Computed values

| Crystal | Space group | Method | Excess enthalpy over a mechanical mixture of F$\bar{4}$3m GaP and F$\bar{4}$3m AlP [meV per atom] |
|---|---|---|---|
| AlGa3P4 | P-43m | SCAN | 2.025 |
| Al$_{3}$GaP$_{4}$ | P$\bar{4}$3m, No. 215 | optB88-vdW | 1.739 |